amorphous InGaZnO4 (cooled at 270 K/ps), O atom (neighbours Ga at 1.83 Å (which has 5 O), Zn at 1.90 Å (4 O), Zn at 1.94 Å (4 O); 3.6 Å from the defect) at an O vacancy holding one H (charge +1; as H on metal; the missing O was bonded to 2 In and 2 Ga; nearest metals Ga at 1.9 Å, In at 2.2 Å, Ga at 2.6 Å, In at 2.8 Å and In at 3.5 Å) / HSE06 on r2SCAN geometries (remark: such values missed their lab check; a learned potential made the glass) / NQCC C_Q for ¹⁷O 4.64 MHz / asymmetry η_Q of the quadrupole coupling tensor 0.66